First-principles data

Crystal	Space group	Functional	Remark	Atomic volume [A^3/atom]
PdFe	Pm-3m	optB86b-vdW	not the ground state	13.8
Ca2Si3O8	C2/m	r2SCAN	-	10.4